formula, space group, system, theory, remark, result
K2ScTlI6, "R3, rhombohedral", -, r²SCAN, -, "softest optical mode frequency at q = 0 (negative if unstable) 29.77 cm-1; relative permittivity εr (electronic contribution, averaged over directions) 3.810; zero-frequency electronic refractive index (directional average) 1.952"
Ca3MgCu2, "P4/mmm, tetragonal", -, DFT-LDA, -, atomic volume 23.0 Å^3/atom
Au2CdSiSe2Te2, "Fmm2, orthorhombic", -, GGA-PBEsol, -, atomic volume 27.4 Å^3/atom
Sr2Mn2OS2F2, "I4/mmm, tetragonal", -, r²SCAN, -, net spin moment 0.00 Bohr magnetons per atom
SbGaPAs, "R3m, rhombohedral", -, r²SCAN, without LO-TO splitting, maximum zone-center phonon frequency (no LO-TO splitting) 380 cm-1
Ba2VO4, "I4/mmm, tetragonal", +3% biaxial strain parallel to (100), HSE03, -, softest optical mode frequency at q = 0 (negative if unstable) -196.6 cm-1
Ga2PN, "P4/mmm, tetragonal", -, HISS, -, electronic density of states near the Fermi level (within about 0.4 eV) 0.243 states/eV per atom; highest phonon frequency at q = 0 for the cell used in the calculation 417.0 cm-1
TaNi, "P4/mmm, tetragonal", -, DFT-LDA, -, calculated energy gap 0.00 eV
Ba2GaVO6, "Fm-3m, cubic", same cell size and shape as Ba2GaTaO6, r²SCAN0+SOC, -, calculated energy gap 3.65 eV
YGaO2S, "P4mm, tetragonal", -, GGA-PBEsol, -, hole conductivity effective mass (directional harmonic mean) 0.693 m0
LiAgGa2S4, "I-42m, tetragonal", -1.2% biaxial strain parallel to (001), DFT-LDA, -, calculated minimum vertical band gap 1.603 eV
ZrTi2Ru, "P4/mmm, tetragonal", -, r²SCAN+rVV10, -, calculated energy gap 0.00 eV
Hg4SiGe3, "R3m, rhombohedral", -, GGA-PBEsol, -, atomic volume 25.5 Å^3/atom
Ta3Ru, "P4/mmm, tetragonal", -, GGA-PBEsol, -, electronic density of states near the Fermi level (within about 0.2 eV) 0.440 states/eV per atom; mean Fermi speed 5.533 10⁵ m/s; Drude plasma energy ħω_p averaged over directions 5.540 eV; free-carrier plasma energy in the ab plane 5.933 eV; Drude plasma frequency for light polarized along c 4.657 eV; (ρλ)_avg over directions 12.24 10⁻¹⁶ Ω m²
Ac2SeSTe, "P3m1, trigonal", -, HSE, -, calculated energy gap 2.87 eV
CuAgCoBr4, I-4, -, PBEsol+U, doubtful: it includes the strain energy of another functional's geometry, ΔH_mix relative to Cu2CoBr4 (I-42m) and Ag2CoBr4 (I-42m) -0.059 meV per atom